Calculated properties

alpha-quartz SiO2 (space group P3221, trigonal), Zr_Si, N↑ − N↓ equivalent to 0 μB at q = 0 and 1 μB at q = -1; r2SCAN meta-GGA (remark: the same atoms are lower as another defect); generalised configuration coordinate offset ΔQ between the 0 and -1 charge states: 4.63 amu^½ Å; maximum ionic displacement between the 0 and -1 charge states: 0.53 angstrom
monoclinic Ga2O3, Vac_O, O site type: 3 × Ga at mean 1.91 Å, spin polarization 0 μB at q = +2 and 1 μB at q = +1, metastable minimum used for q = +2; HSE06 hybrid DFT (remark: one charge is never the lowest (negative U)); generalised configuration coordinate offset ΔQ between the +2 and +1 charge states: 9.08 amu^½ Å; maximum ionic displacement between the +2 and +1 charge states: 1.02 angstrom
C (space group Fd-3m, cubic), Hf_C, N↑ − N↓ equivalent to 1 μB at q = +1 and 0 μB at q = 0; DD-r²SCAN; generalised configuration coordinate offset ΔQ between the +1 and 0 charge states: 1.28 amu^½ Å; maximum ionic displacement between the +1 and 0 charge states: 0.12 angstrom
O-vacancy defect near the SiO2/Si(001) interface, structure 3, a-SiO2 side, 5.6 Å from interface 1, site with 2 Si nearest neighbors; HSE06 hybrid DFT (remark: one site in one model; one charge is only metastable; not converged with the cell's size; this method missed its lab check; includes rebonding); mass-weighted structural difference between the equilibrium geometries in charge states +1 and 0: 15.4 amu^½ Å
InGaZnO4 (space group P2/m, monoclinic), Vac_In–Vac_O, In and O sites in an ordered cation arrangement, the In site with 6 O neighbours (mean distance 2.19 Å), the O site with 3 In + 1 Zn (mean distance 2.12 Å), net moment of 1 μB in charge state 0 and 0 μB in charge state -1; HSE06 hybrid DFT; generalised configuration coordinate offset ΔQ between the 0 and -1 charge states: 2.95 amu^½ Å; maximum ionic displacement between the 0 and -1 charge states: 0.18 angstrom
c-Si, Vac_Si–Li_i, N↑ − N↓ equivalent to 3 μB at q = 0 and 2 μB at q = -1; DD-r²SCAN (remark: the spin is unsure); generalised configuration coordinate offset ΔQ between the 0 and -1 charge states: 2.53 amu^½ Å; maximum ionic displacement between the 0 and -1 charge states: 0.24 angstrom
beta-Si3N4 (space group P63/m, hexagonal), Mg_Si–Vac_N, N site with Si coordination number 3 and average bond distance 1.73 Å, supercell moment 1 μB for charge 0, 0 μB for charge -1; DD-r²SCAN (remark: one charge is never the lowest (negative U)); generalised configuration coordinate offset ΔQ between the 0 and -1 charge states: 3.00 amu^½ Å; maximum ionic displacement between the 0 and -1 charge states: 0.41 angstrom
α-Al2O3, P_Al, N↑ − N↓ equivalent to 0 μB at q = -2 and 1 μB at q = -3; r2SCAN meta-GGA (remark: one charge is never the lowest (negative U)); generalised configuration coordinate offset ΔQ between the -2 and -3 charge states: 2.97 amu^½ Å; maximum ionic displacement between the -2 and -3 charge states: 0.35 angstrom
monoclinic HfO2 (space group P21/c, monoclinic), N_O–H_i, O site type: 3 × Hf at mean 2.08 Å, spin polarization 1 μB at q = +3 and 0 μB at q = +2, metastable minimum used for q = +2; r2SCAN meta-GGA (remark: one charge is never the lowest (negative U); it has rearranged away from the named sites; the pair isn't bound at some charges); generalised configuration coordinate offset ΔQ between the +3 and +2 charge states: 4.75 amu^½ Å; maximum ionic displacement between the +3 and +2 charge states: 0.45 angstrom
O vacancy in the vicinity of the a-InGaZnO4/a-SiO2 interface, a-InGaZnO4 side, 6.4 Å from interface 1, local coordination 1 Ga + 1 In + 1 Zn; HSE06 hybrid DFT (remark: one site in one model; one charge is only metastable; the glass itself may hold the carrier; a nearby site is lower; a lower state of another sort isn't counted; a lower structure may be missing; this method missed its lab check; includes rebonding); mass-weighted structural difference between the equilibrium geometries in charge states +2 and 0: 19.5 amu^½ Å
baddeleyite (ZrO2), Mo_Zr, N↑ − N↓ equivalent to 0 μB at q = +2 and 1 μB at q = +1; r2SCAN meta-GGA; generalised configuration coordinate offset ΔQ between the +2 and +1 charge states: 1.43 amu^½ Å; maximum ionic displacement between the +2 and +1 charge states: 0.13 angstrom
4H-SiC, Fe_i, M_tot = 3 μ_B at q = +1, M_tot = 2 μ_B at q = 0, metastable state at q = +1; HISS; generalised configuration coordinate offset ΔQ between the +1 and 0 charge states: 0.91 amu^½ Å; maximum ionic displacement between the +1 and 0 charge states: 0.07 angstrom